- Ru2IrCo (P-6m2): r2SCAN near-Fermi-level density of states (DOS, window half-width ≈ 0.4 eV) 0.977 states/eV per atom, spin polarization near the Fermi level 1.34 %, maximum local spin moment 1.578 μB
- Al₂AuTi (P4/mmm): r2SCAN+rVV10 near-Fermi-level density of states (DOS, window half-width ≈ 0.4 eV) 0.450 states/eV per atom